| crystal | space group | method | result |
|---|---|---|---|
| In8Ga5Sn | #82 | r2SCAN | indium 5s occupation number per atom 1.2; occupied In 5s band center relative to the Fermi level -4.72 eV; indium 5p occupation number per atom 1.7; occupied In 5p band center relative to the Fermi level -3.96 eV; gallium 4s occupation number per atom 1.3; occupied Ga 4s band center relative to the Fermi level -5.46 eV |
| Ca2Zn2Si3 | #63 | r2SCAN | cell volume per atom 19.1 Å³ per atom |